{"compound": "ordered Bi2Te2.5Se0.5", "space_group": "C2/m", "method": "r2SCAN+rVV10", "remark": "has imaginary modes", "largest imaginary phonon frequency [cm-1]": -49}
{"compound": "cubic TaBiBa2O6", "method": "DFT-r2SCAN", "remark": "has imaginary modes", "largest imaginary phonon frequency [cm-1]": -127, "phonon cutoff frequency [cm-1]": 809}
{"compound": "La2NiO4", "space_group": "Cmce", "method": "r2SCAN+U", "remark": "has imaginary modes", "largest imaginary phonon frequency [cm-1]": -40, "phonon cutoff frequency [cm-1]": 691}
{"compound": "WBaF7", "space_group": "P2_1/m", "method": "r2SCAN+U", "remark": "has imaginary modes", "largest imaginary phonon frequency [cm-1]": -85, "phonon cutoff frequency [cm-1]": 655, "highest zone-center longitudinal optical phonon frequency [cm-1]": 655}